Formula & Space group & Theory & Remark & ΔH$_{f}$ [eV atom⁻¹] \\
\hline
LiBiF6 & P312 & LDA & - & -2.36 \\
YBiO$_{4}$ & I4$_{1}$/amd & r²SCAN+D3(BJ)-ATM & - & -2.05 \\
NaSr$_{2}$CsCl$_{6}$ & R3 & SCAN & doubtful: it includes the strain energy of another functional's geometry & -2.54 \\
Ta2PdAu3 & P4mm & OFR2 & - & -0.14 \\